First-principles data

At the r²SCAN+rVV10 level, an inhibitor layer of thiophene (bound by thiophene → C4H4S*) on bare W(110) (1.48 nm² cell, 0.7 molecules per nm²) shows a mean length of the C-W bonds to the surface of 2.28 Å, a mean length of the S-W bonds to the surface of 2.62 Å, a mean Bader charge of a molecule's largest adsorbed fragment of -1.66 e and a change in the cell's dipole moment from the uninhibited surface (positive if its positive end points outward) of 0.39 e Å.